Simulation summary

| compound | symmetry | system | functional | remark | substitution energy E_sub [eV] |
|---|---|---|---|---|---|
| NiZrGeAs | P4/nmm | Co substituting for Ni, 1 in 8 | DFT (r2SCAN) | - | 0.03 |
| Hf4Pd | I4/mmm | Zr-for-Hf substitution (13-fold site), 1 out of 20 | DFT (PBEsol) | - | 0.04 |
| SrAl2P2 | P63/mmc | Ga substituting for Al, 1 in 12 | DFT (PBEsol) | - | 0.09 |
| Mg2Si | Fm-3m | W-for-Mg substitution, 1 out of 32 | r2SCAN+rVV10 | doubtful: it includes the strain energy of another functional's geometry | 3.26 |
| ordered Cd0.5Zn0.5S0.75Te0.25 | R3m | I-for-Te substitution, 1 out of 4 | DFT (r2SCAN) | - | 0.62 |
| Ba2Au3Zn4Sn | C222 | Cd-for-Zn substitution (site 2 of 3), 1 out of 12 | DFT (r2SCAN) | - | 0.05 |
| ordered PdNiGe1.25Si0.75 | Pm | Al-for-Ni substitution (next to 5 Ge, 3 Ni, 1 Pd and 1 Si), 1 out of 8 | hybrid DFT (HSE06) | - | 1.60 |
| Nb3Si2 | P4/mbm | Cr-for-Nb substitution (6-fold site), 1 out of 18 | DFT (r2SCAN) | - | 1.55 |